Calculated properties

transition-state theory on r2SCAN+rVV10 gives the reaction WCl4* + H2 → WHCl3* + HCl on amorphous HfO2 with 6.7 OH per nm², carrying the product of WCl5 → WCl4* + Cl* (1.19 nm² cell, gas at 10 Pa) (remark: not checked against measurements; one patch of a glass that a learned potential made) a log10(net TOF / s⁻¹) at 150 °C, without competing reactions of -11.7, a log10(net TOF / s⁻¹) at 250 °C, without competing reactions of -8.9, a log10(net TOF / s⁻¹) at 350 °C, without competing reactions of -7.0 and a log10(net TOF / s⁻¹) at 450 °C, without competing reactions of -5.7.